Calculated properties

- non-crystalline InGaZnO4, mean spectrum of 64 random O atoms, no defects, spectrum broadened by 1 eV and calibrated in energy to the experimental ZnO peak: LAK with a full core hole on r2SCAN geometries (remark: such values missed their lab check; a learned potential made the glass) X-ray absorption onset E_onset at the O K edge (0.25 Mb criterion) 532.02 eV, normalized first moment of the O K-edge XAS spectrum over 528–548 eV 538.54 eV, E_peak of the O K-edge absorption (single peak) 534.4 eV